| formula | symmetry | theory | root-mean-square displacement of Li along one axis at 298 K by HSE06 [Å] | mean frequency of Li's vibrations by HSE06 [cm⁻¹] |
|---|---|---|---|---|
| Li₄TaNb₃O₁₂ | R3, No. 146 | harmonic phonons in HSE06 (as a correction to r2SCAN's) | 0.124 | 320 |